DFT results

indium magnesium fluoride (InMgF3) in Pm-3m was studied in mBJ, where its CBM effective mass equals 0.46 m_0.
Within r2SCAN+D3(BJ), Mg2SiSe4 in Fd-3m is found to have a CBM effective mass of 0.13 m_0.
magnesium cadmium zinc telluride (MgCd3Zn3Te7) in R3m was studied in GGA-PBEsol, where its CBM effective mass equals 0.08 m_0.
Ca2NBr in R3m was studied in v2-sregTM, where its CBM effective mass equals 0.97 m_0.
strontium mercury iodide (Sr2HgI4) in R-3m was studied in rVV10 (remark: doubtful), where its CBM effective mass equals 0.80 m_0.
Within r2SCAN+D3(BJ), Sn3S3Se2Te in R3 is found to have a CBM effective mass of 0.34 m_0.
Within GGA-PBEsol, zinc indium oxide (Zn2In2O5) in R3m is found to have a CBM effective mass of 0.14 m_0.
In2Al2SbAs3 in P-4m2 was studied in LAK, where its CBM effective mass equals 0.07 m_0.